Task: estimate the DFT (r2SCAN) result for orthorhombic zinc tin nitride in Pna2₁, No. 33.
Answer: calculated Eg 0.53 eV

Q: What does G₀W₀@r²SCAN give for PbMg₈Cd₃S₁₂ in P1, No. 1?
A: The calculated minimum direct gap minus fundamental gap from G0W0, excluding exciton binding is 0.33 eV.